- ZrHfN2 (P4/mmm): r2SCAN energy of formation -1.9 eV/atom
- Tc3N (P-6m2): r2SCAN energy of formation -0.2 eV/atom
- Ti8C3N2 (C2/m): r2SCAN energy of formation -1.2 eV/atom
- SnInPt4Hf2 (P-3m1): r2SCAN energy of formation -0.9 eV/atom
- Fe8Mn6V3TiSi6 (P-3m1): r2SCAN energy of formation -0.4 eV/atom
- Li2ZnNi2TiO6 (C2/m): r2SCAN energy of formation -2.1 eV/atom
- RuNiTa2B4 (Cm): r2SCAN energy of formation -0.5 eV/atom
- W3TaFe2O12 (P-1): r2SCAN energy of formation -2.1 eV/atom